With r²SCAN, we obtain for the NbFe₄Si₂(110) surface (space group No. 136) a surface energy of 2.1 J/m^2. Calculations on LiCu₁₀Ta₄Ni₂S₁₆ (space group No. 115) with r2SCAN+rVV10 (remark: the magnetic order is undecided) yield a magnetization M of 0.0 μB/atom.